DFT results

Co₂GaAl (P4/mmm)
functional: PBEsol
phonon-limited basal-plane resistivity at 300 K: 5.126 micro-ohm cm
phonon resistivity ρ_ph parallel to c at T = 300 K: 6.670 micro-ohm cm
electron-phonon mass enhancement parameter λ: 0.087
mean free path of electrons at 300 K: 40.23 nm

La₂Hf₂O₇ (C2/m)
functional: r2SCAN+D3(BJ)-ATM
static k value: 11.0
measured: La2Hf2O7 (pyrochlore, Fd-3m): static permittivity = 22 (298 K, approximate, 25 nm epitaxial film on Si(001), high frequency, C-V accumulation capacitance)

Cs₂CoS₂F (P3̄m1)
functional: HSE06
volume per atom: 22.1 Å³ per atom

CdHgZn₄S₆ (P3m1)
functional: r2SCAN
m_h* (harmonic average over directions): 0.567 mₑ

β-Cr₂P₂O₇
functional: evGW@r2SCAN
remark: not the ground state
computed electronic band gap: 6.10 eV

Al₄Ga (I4/m)
functional: MACE-MPA-0 (machine-learned potential)
bulk modulus B_0: 77 GPa

PdSe₂ (Pbca)
functional: optPBE-vdW
computed electronic band gap: 0.00 eV
measured: band gap = 0.4 eV (orthorhombic, polycrystal, thermal gap, p-type)

Pd3PtS4 (Fmmm)
functional: r2SCAN
isotropic shear modulus μ (Hill approximation): 24.62 GPa
Young's modulus (Voigt–Reuss–Hill average): 69.07 GPa
highest Gamma-point phonon wavenumber of the calculated cell: 429.6 cm^-1
ΔE_mix vs. P42/mmc PtS and P42/mmc PdS: -1.176 meV/atom
Poisson's ratio (Voigt–Reuss–Hill average): 0.403
longitudinal wave velocity of the polycrystalline aggregate: 4.614 km/s

LiMoOsAl (F4̄3m)
functional: HSE06
remark: without LO-TO splitting
ω_max(Γ): 484 cm^-1

Cu₂InAlO₄ (P2/m)
functional: PBEsol
formation energy per atom: -1.57 eV per atom

TiAl (Pm3̄m), on the lattice of FeAl
functional: rSCAN
density of states within about 0.2 eV of the Fermi energy: 0.622 states/eV per atom
average electron speed at the Fermi level: 4.251 10⁵ m/s

HfNbCu₂Si₄ (P4mm)
functional: r2SCAN
phonon-limited basal-plane resistivity at 300 K: 14.74 micro-ohm cm
phonon resistivity ρ_ph parallel to c at T = 300 K: 70.69 micro-ohm cm
electron-phonon mass enhancement parameter λ: 0.193
mean free path of electrons at 300 K: 17.04 nm

ZrTi5Ga2N2 (Amm2)
functional: WC
remark: doubtful: it includes the strain energy of another functional's geometry
formation energy per atom: -1.25 eV per atom

MoPt3Zn2 (P4/mmm)
functional: HSE06
formation energy per atom: -0.57 eV per atom

P₂Se (P2₁/m)
functional: BEEF-vdW
remark: doubtful: the gap is so narrow that the bands may be inverted
electron effective mass: 0.30 mₑ

cubic ReO₃ (Pm3̄m), +1.5% uniaxial strain along [111]
functional: HSE06
density of states within about 0.2 eV of the Fermi energy: 0.174 states/eV per atom
average electron speed at the Fermi level: 10.82 10⁵ m/s

AlIn₃Te₄ (Pm3̄m)
functional: PBEsol
density of states within about 0.4 eV of the Fermi energy: 0.395 states/eV per atom
highest Gamma-point phonon wavenumber of the calculated cell: 131.6 cm^-1
ΔE_mix vs. Fm3̄m InTe and Fm3̄m AlTe: 26.16 meV/atom

Sc2TiO (Cmmm), on the lattice of Sc2ZrO
functional: PBEsol+DMFT
largest local d moment surviving at long times in the paramagnet: 0.487 Bohr magnetons
instantaneous d-shell moment (maximum over sites): 1.726 Bohr magnetons
quasiparticle mass renormalisation: 1.291

ZrInSeS (R3m)
functional: LDA
density of states within about 0.2 eV of the Fermi energy: 0.449 states/eV per atom
average electron speed at the Fermi level: 4.524 10⁵ m/s

K₂ZnZrS₄ (P2/m)
functional: evGW0@r2SCAN
computed electronic band gap: 2.30 eV

VFe₂Al (Fm3̄m)
functional: PBEsol
volume per atom: 11.2 Å³ per atom

Mg4Se3S (P63mc)
functional: r2SCAN
volume per atom: 25.2 Å³ per atom

Sn₇Ge₄Si (P3m1), +2.4% biaxial strain in the (0001) plane
functional: GFN1-xTB (tight binding)
energy relative to the unstrained structure: 8.617 meV/atom
average of the two in-plane principal stresses (tension taken as positive): 1.987 GPa

CsAgHfF₆ (P312), +2.25% shear strain between [1-100] and [11-20]
functional: HSE06
lowest zone-centre optic mode frequency (negative when imaginary): 33.87 cm^-1